DFT results

Compound; Space group; Functional; Remark; Energy difference ΔE with respect to the Pmma ordered configuration [meV/atom]
Sc2CoNiZn2; Pmna, #53; TPSS; doubtful: it includes the strain energy of another functional's geometry; -1.021
AlIn; Amm2, #38; WC; doubtful: it includes the strain energy of another functional's geometry; 12.88
ZrTaV4; I-4m2, #119; PET-OMAD-S (machine-learned potential); -; 5.343